Simulation summary

## PbSnS3 in Pnma
PBEsol0 results
calculated widest gap in the density of states around E_F: 2.171 eV
calculated HOMO-LUMO gap: 2.171 eV
measured: band gap 1.05 eV (orthorhombic)

## SiGe in R3m, no. 160
HSE06 results
calculated widest gap in the density of states around E_F: 0.983 eV
calculated HOMO-LUMO gap: 0.983 eV
measured: Si0.5Ge0.5 (alloy, amorphous): optical gap 1.43 eV (film, hydrogenated a-Si,Ge:H, about 50 at.% Ge, magnetron sputtered, Tauc plot)

## CaTiF6 (calcium hexafluorotitanate) in C2/m, no. 12, substitutional Sr on the Ca site, 1 in 4
HSE06 results
remark: doubtful: the cells may differ in a second way, such as a distortion that only some of them made, so their differences needn't come from the stated change
calculated widest gap in the density of states around E_F: 7.101 eV
calculated HOMO-LUMO gap: 7.101 eV

## AlGaIn2P4 in Pm, no. 6, neutral In vacancy (site 2 of 4), 32-atom cell
AM05 results
calculated widest gap in the density of states around E_F: 0.955 eV
calculated HOMO-LUMO gap: 0.000 eV
measured: undoped Al0.25Ga0.25In0.5P (alloy, F-43m): band gap 2.25 eV (disordered alloy, at direct-indirect crossover composition)

## Sn4GeS4Se6 in P3m1, no. 156
HSE12s results
calculated widest gap in the density of states around E_F: 0.615 eV
calculated HOMO-LUMO gap: 0.615 eV

## MgCd3Sn2O8 in Imm2, In substituting for Sn, 1 in 4
OFR2 results
calculated widest gap in the density of states around E_F: 0.774 eV
calculated HOMO-LUMO gap: 0.000 eV

## MgCN2 (magnesium cyanamide) in R-3m, no. 166, substitutional Ga on the Mg site, 12.5% Ga
HLE17 results
calculated widest gap in the density of states around E_F: 2.436 eV
calculated HOMO-LUMO gap: 0.000 eV

## AlInSc2N4 in R3m, no. 160, substitutional P on the N site (next to 3 Al and 3 In), 1 in 16
TASK results
calculated widest gap in the density of states around E_F: 1.444 eV
calculated HOMO-LUMO gap: 1.444 eV

## SnSi4 in I-4m2, no. 119
evGW0@r2SCAN results
calculated widest gap in the density of states around E_F: 0.556 eV
calculated HOMO-LUMO gap: 0.556 eV

## Ga2In3N5 in Imm2, no. 44, neutral In on the Ga site, 30-atom cell
HSE06 results
calculated widest gap in the density of states around E_F: 1.138 eV
calculated HOMO-LUMO gap: 1.138 eV

## AlIn3P2Sb2 in Amm2, no. 38
HSE06 results
calculated widest gap in the density of states around E_F: 0.691 eV
calculated HOMO-LUMO gap: 0.691 eV

## VNbI6 in P-31m, no. 162, neutral I vacancy, 24-atom cell
HSE06+D3(BJ) results
calculated widest gap in the density of states around E_F: 0.614 eV
calculated HOMO-LUMO gap: 0.614 eV
total spin moment per cell: 5 μ_B
highest spin moment of any atom: 2.647 μ_B

## SnZrSe2S2 in P-4, no. 81, neutral Sn vacancy (next to 4 S), 24-atom cell
r2SCAN results
calculated widest gap in the density of states around E_F: 0.994 eV
calculated HOMO-LUMO gap: 0.994 eV

## Na2SiTeO6 in R3, no. 146, neutral Si on the Te site, 40-atom cell
HSE06 results
calculated widest gap in the density of states around E_F: 2.933 eV
calculated HOMO-LUMO gap: 2.933 eV
total spin moment per cell: 2 μ_B
highest spin moment of any atom: 0.489 μ_B

## Th2S3-type titanium(III) oxide, substitutional Hf on the Ti site (site 2 of 2), 1 in 16
HISS results
calculated widest gap in the density of states around E_F: 0.995 eV
calculated HOMO-LUMO gap: 0.995 eV
measured: undoped Ti2O3 (corundum, R-3c): band gap 0.1 eV (approximate, low-temperature insulating phase)

## Zn3HgCd4Se8 in P3m1, no. 156, neutral Hg on the Zn site (site 2 of 3), 48-atom cell
HSE06 results
calculated widest gap in the density of states around E_F: 1.094 eV
calculated HOMO-LUMO gap: 1.094 eV